Computed values

LDA predicts that ZnCdAl4O8 (F-43m) has an E_form of -2.9 eV per atom.

SevenNet-l3i5 (machine-learned potential) predicts that monoclinic Ga1 In1 O3 (#8) has an E_form of -1.6 eV per atom.

MACE-MPA-0 (machine-learned potential) predicts that monoclinic Bi1 Sb1 Te3 (#12) has an E_form of 0.0 eV per atom.

PET-OMat-S (machine-learned potential) predicts that Si3Ge2Sn (Cm) has an E_form of 0.1 eV per atom.

SevenNet-l3i5 (machine-learned potential) gives B1 lanthanum monotelluride an E_form of -1.6 eV per atom. Experiment gives it a formation enthalpy of -279.2 kJ/mol (298 K, Knudsen effusion mass spectrometry).

GGA-PBE predicts that orthorhombic As1 P1 Ta2 (#38) (remark: doubtful: it includes the strain energy of another functional's geometry) has an E_form of -0.7 eV per atom.

r²SCAN+SOC predicts that orthorhombic Cu1 Sn4 (#68) (remark: doubtful: it includes the strain energy of another functional's geometry) has an E_form of 0.1 eV per atom.

PW91 predicts that LaCuSbO (P4/nmm) (remark: doubtful: it relaxed to a cell whose proportions differ from the given one's by over 8%) has an E_form of -1.7 eV per atom.

rev-vdW-DF2 predicts that rucklidgeite (PbBi2Te4) (R-3m) has an E_form of -0.3 eV per atom. Experimentally, PbBi2Te4 (R-3m) has a formation enthalpy of -168.5 kJ/mol (298 K).

GGA-PBEsol predicts that trigonal C1 Ge1 Pb1 Si1 (#156) has an E_form of 0.6 eV per atom.

r²SCAN gives monoclinic Hf2 O9 Pb3 Zr1 (#8) (remark: doubtful: it includes the strain energy of another functional's geometry) an E_form of -2.9 eV per atom.

PET-MAD-S 1.6 (machine-learned potential) predicts that Y4P2SeS2 (P-42m) has an E_form of -1.6 eV per atom.